Formula; Space group; Theory; Shear modulus [GPa]; Young's modulus [GPa]
HgMg2S3; Cmc2_1, #36; r²SCAN+rVV10; 18; 49
Li2CuGa2; R-3m; r2SCAN meta-GGA; 46; 111
Mn3Ni; Pmm2; r2SCAN meta-GGA; 46; 120
CoPuSi2; P2_1/m, #11; r2SCAN meta-GGA; 91; 221
ZnGeAsP; Cc; r2SCAN meta-GGA; 49; 122
Zr2HfN4; Cmc2_1, #36; r2SCAN meta-GGA; 130; 331
UNiBa2O6; Fm-3m, #225; r²SCAN+U; 59; 153
Al3Nb2; Fdd2, #43; r2SCAN meta-GGA; 87; 218
ZrTe3; P2_1/m, #11; r²SCAN+D4; 17; 42
RhTi2; I4/mmm, #139; r2SCAN meta-GGA; 91; 233
AgCuCa3; Pmc2_1, #26; r²SCAN+rVV10; 14; 37
TbSe2; P2_1/c, #14; r2SCAN meta-GGA; 43; 109
Zr5TaSi4; P4/m; r2SCAN meta-GGA; 103; 251
Cr2K2O7; C2/c, #15; r2SCAN meta-GGA; 11; 29
pyrochlore Sn2Nd2O7; -; r2SCAN meta-GGA; 95; 242
YRbO2; R-3m, #166; r²SCAN+rVV10; 54; 135
Ta2Pd5Pt5; C2/m; r2SCAN meta-GGA; 92; 243
AlGeP; P3m1, #156; r²SCAN+rVV10; 52; 130
N2H8NaAlF6; Fm-3m, #225; r2SCAN meta-GGA; 18; 49
L12 PbPd3; -; DFT (PBEsol); 54; 147
GaLiS2; Pna2_1, #33; r2SCAN meta-GGA; 24; 62
TiMo7S16; Cm; r²SCAN+D4; 37; 91
Co2SrGe2; I4/mmm, #139; r2SCAN meta-GGA; 53; 126
L12 Pt3Fe; Pm-3m, #221; DFT (PBEsol); 108; 284